Simulation summary

According to r2SCAN meta-GGA, AlZn2RhY4 (space group R-3m) has a colour CIELAB (L*) of 74, a colour CIELAB (a*) of 4, a colour CIELAB (b*) of -2 and a colour CIELAB (C*) of 4.
According to r2SCAN meta-GGA, AuRu4Sc5 (space group P4/mmm) has a colour CIELAB (L*) of 71, a colour CIELAB (a*) of -2, a colour CIELAB (b*) of 0.00 and a colour CIELAB (C*) of 2.
At the r2SCAN meta-GGA level, WTa14Zr (space group Cmmm) shows a colour CIELAB (L*) of 70, a colour CIELAB (a*) of 11, a colour CIELAB (b*) of -2 and a colour CIELAB (C*) of 11.
At the r2SCAN meta-GGA level, Sn7Ba2 (space group R-3m) shows a colour CIELAB (L*) of 88, a colour CIELAB (a*) of 0.00, a colour CIELAB (b*) of 4 and a colour CIELAB (C*) of 4.